First-principles data

AuMg2Sc (P4mm, No. 99) was studied in DFT (r2SCAN), where its electrons per atom (filled shells, Sc 3d) equals 2.1, its band centre from the Fermi level (filled shells, Sc 3d) equals -1.82 eV, its electrons per atom (filled shells, Au 5d) equals 9.7 and its band centre from the Fermi level (filled shells, Au 5d) equals -5.30 eV.
NpIn2Br8 (C2/m, No. 12) was studied in r²SCAN+rVV10, where its electron density of states mass equals 6.4 m_e, its effective density of conduction states at 300 K equals 4.1e+20 per cm³, its distance to the next conduction band of its spin equals 0.04 eV, its distance to the conduction bottom of the other spin equals 0.68 eV, its hole mass equals 2.5 m_e and its hole density of states mass equals 2.5 m_e.
ordered YCu2Sn0.5Ge1.5 (P-4m2, No. 115) was studied in DFT (r2SCAN), where its mean interband ε2 from 800 to 2500 nm equals 23.
SrIn4Ga3 (P4/mmm) was studied in DFT (r2SCAN), where its plasma frequency equals 5.32 eV, its rms Fermi velocity equals 9.74 ×10⁵ m/s, its resistivity times mean free path equals 18.6 ×10⁻¹⁶ Ω m², its lowest plasma frequency equals 3.14 eV, its highest plasma frequency equals 6.12 eV and its resistivity times mean free path along best axis equals 14.6 ×10⁻¹⁶ Ω m².